formula; system; functional; remark; result
SiI2 on nickel-terminated δ-Ni2Si(100) (axes b < a < c) with a pre-existing silicon coverage of 13.4 atoms per nm²; surface cell area 1.05 nm²; optB88-vdW//rev-vdW-DF2; "the same calculation in rev-vdW-DF2 missed its lab check on clean surfaces; the surface itself rearranges"; adsorption energy ΔE_ads (exothermic negative) -2.27 eV
amorphous In-Zn-O with In:Zn = 1:2; "O atom (bonded to 2 In and 2 Zn; 3.00 Å from the defect) at interstitial H (charge -1; as H on metal; nearest metals Zn at 1.8 Å, In at 2.0 Å, Zn at 2.8 Å, Zn at 3.0 Å and In at 3.0 Å)"; r²SCAN; "such values missed their lab check; a learned potential made the glass; usually not the lowest form at this charge"; "C_Q(¹⁷O) 2.65 MHz; EFG tensor asymmetry 0.87"
amorphous 5:1:6 indium-gallium-zinc oxide; "O atom (bonded to 2 In and 1 Zn; 3.39 Å from the defect) at two interstitial H from a split H2 (charge 0; as one H on metal and a hydroxyl; the metals nearest to either H are Zn at 1.7 Å, Zn at 1.8 Å, In at 2.7 Å, Zn at 2.7 Å and Zn at 2.7 Å)"; HSE06 on r2SCAN geometries; "such values missed their lab check; a learned potential made the glass"; C_Q(¹⁷O) 5.67 MHz
amorphous 2:1:2 indium-gallium-zinc oxide; "O atom (bonded to 3 In and 1 Zn; to 2 In and 1 Zn without the defect; 3.62 Å from the defect) at interstitial H (charge -1; as a hydroxyl; nearest metals In at 2.6 Å, In at 2.7 Å, Ga at 2.7 Å, In at 2.8 Å and In at 3.0 Å)"; r²SCAN; "not checked against measurements; a learned potential made the glass; it may ionize in a larger cell; metals trap two of the electrons, and in HSE06 such forms are almost never as stable as charge +1; includes a lasting rearrangement of the glass; without the cell's charged background, about 0.2 eV higher per unit of positive charge; with the core hole its sign may differ"; "initial-state O 1s binding energy relative to the average for oxygen in the defect-free film -0.10 eV; O 1s binding energy shift in the initial-state approximation, relative to the same atom without the defect 0.09 eV"